First-principles data

Task: estimate the PBE+D3(BJ) result for Au1 O2 Tl1 (R-3m, No. 166).
Answer: density of states within about 0.2 eV of the Fermi level 0.339 states/eV per atom and mean Fermi velocity 3.299 10⁵ m/s

Task: estimate the AM05 result for fluorite-type CoSi2.
Answer: density of states within about 0.2 eV of the Fermi level 0.338 states/eV per atom and mean Fermi velocity 7.603 10⁵ m/s